- trigonal BaMg₂P₂ (space group No. 164), Ba vacancy (V_Ba), under the most favorable growth conditions for the defect: r2SCAN+rVV10 with HSE06 band edges formation energy ΔEf with the Fermi level at the center of the bandgap 1.83 eV
- Na4SnO4 (space group P-1), (011) surface, ending in Na over NaO, from the bulk band edges: HSE06 electron affinity 1.8 eV
- Chevrel-phase TbMo₆S₈: r2SCAN minimum Mo–S interatomic distance 2.40 angstrom, minimum Tb–S interatomic distance 2.71 angstrom
- wurtzite InP (space group No. 186): r2SCAN+rVV10 energy above hull (E_hull) 0.0 meV atom⁻¹, cohesive energy 3.44 eV/atom, crystal density 4.75 g/cm^3; vs observed: InP (F-43m): cohesive energy = 3.48 eV per atom; InP (sphalerite, F-43m): density = 4791 kg/m³
- Si, interstitial Si complexed with a substitutional Sb dopant (Siᵢ–Sb_Si): HSE06 (remark: the host may rearrange around Sb_Si–Si_i(-1); shallow levels aren't counted) q_min (most negative stable charge) -1 e
- SiGe (space group F-43m), Zr migration by the interstitial mechanism, ordered zinc-blende, charge 0, unpaired electrons: 2: HSE06 energy barrier for three-dimensional migration 2.16 eV
- triclinic Cu₅O₂(AsO₄)₂ (space group No. 2), (001) facet, outermost layer Cu, subsurface O: r2SCAN tensile surface stress τ averaged over in-plane directions 1.0 N/m
- rhombohedral PbSnTe₂ (space group No. 160), Te vacancy (V_Te), at (0, 0, 0.77) on Wyckoff site 3a, growth optimized to form this defect: r2SCAN+rVV10 with HSE06 band edges (remark: further charges may be stable) formation energy ΔEf with the Fermi level at the center of the bandgap 1.54 eV